First-principles data

With HSE06, we obtain for tetragonal Hg2Te7Zn5 [#119] an E_form of -0.52 eV per atom.
Calculations on tetragonal La3N6V2 [#139] with AM05 (remark: doubtful: it includes the strain energy of another functional's geometry) yield an E_form of -1.57 eV per atom.
Calculations on La4Fe4AlGa [C2] with PET-OMat-S (machine-learned potential) yield an E_form of -0.08 eV per atom.
Calculations on Ga2GeSe5 [Cmcm] with SevenNet-l3i5 (machine-learned potential) yield an E_form of -0.32 eV per atom.
With r2SCAN, we obtain for hexagonal MnNiSn [#194] an E_form of -0.18 eV per atom.
With PBEsol, we obtain for tetragonal CuF2KPb2S2 [#115] an E_form of -0.97 eV per atom.
Calculations on Cd3Dy [I4/mmm] with r2SCAN (remark: doubtful: it includes the strain energy of another functional's geometry) yield an E_form of -0.21 eV per atom.
With SevenNet-l3i5 (machine-learned potential), we obtain for RuAs4 [C2221] an E_form of -0.26 eV per atom.
Calculations on PbVS3 [Cmc21] with PBEsol yield an E_form of -0.63 eV per atom.
With AM05, we obtain for CdSnZn2Te4 [Ama2] (remark: doubtful: it includes the strain energy of another functional's geometry) an E_form of -0.17 eV per atom.
With r2SCAN, we obtain for trigonal Al6BSb8Sc [#156] an E_form of -0.14 eV per atom.
With SevenNet-l3i5 (machine-learned potential), we obtain for tetragonal Ni5Si2Y2 [#123] an E_form of -0.57 eV per atom.
Calculations on rhombohedral Ba3O9W2 [#166] with WC (remark: doubtful: it includes the strain energy of another functional's geometry) yield an E_form of -2.74 eV per atom.
Calculations on rhombohedral Nb4Ru6Ta3 [#166] with PBEsol yield an E_form of -0.21 eV per atom.
With r2SCAN+rVV10, we obtain for tetragonal Al4NbNi3Ru2 [#99] (remark: doubtful: it includes the strain energy of another functional's geometry) an E_form of -0.61 eV per atom.
Calculations on tetragonal Co4NiPt4 [#139] with PBEsol yield an E_form of -0.05 eV per atom.
Calculations on monoclinic Be2P3SbSi2 [#5] with SCAN+rVV10 yield an E_form of -0.28 eV per atom.
Calculations on rhombohedral ordered Hg0.4Cd0.6Se [#160] with HSE06 (remark: doubtful: it includes the strain energy of another functional's geometry) yield an E_form of -0.57 eV per atom.
Calculations on orthorhombic ordered Ge0.5Si0.5O2 [#47] with PBEsol yield an E_form of -2.27 eV per atom.
With HSE06, we obtain for cubic Ge2O6PbSr [#225] an E_form of -1.83 eV per atom.
With TM, we obtain for tetragonal Au2InSn [#123] an E_form of -0.07 eV per atom.
Calculations on trigonal InSSbSe2 [#156] with rev-vdW-DF2 yield an E_form of -0.43 eV per atom.
Calculations on cubic Cs2I6Th [#225] with r2SCAN yield an E_form of -1.82 eV per atom.
Calculations on Cs4CdZnSn2 [C2/m] with LDA yield an E_form of -0.27 eV per atom.